Simulation summary

r2SCAN+rVV10 predicts that rock-salt Zn₀.₆₇Mg₀.₃₃O with 4.17% Ce substitution and 4.17% compensating cation vacancies (both per cation site) (stress-free, Zn₂₈Mg₁₆Ce₂O₄₈ SQS supercell, one configuration) has a mean Bader charge of Zn of 1.32 e, a mean Bader charge of Mg of 1.75 e, a mean Bader charge of Ce of 2.29 e and a mean Bader charge of O of -1.45 e. r2SCAN+rVV10 gives zinc blende Zn0.67Mg0.33O with Ce on 2.08% of the cation sites and compensating vacancies on 2.08% of the cation sites (stress-free, one quasi-random Zn30Mg16CeO48 cell) a mean Bader charge of Zn of 1.26 e, a mean Bader charge of Mg of 1.73 e, a mean Bader charge of Ce of 2.33 e and a mean Bader charge of O of -1.42 e.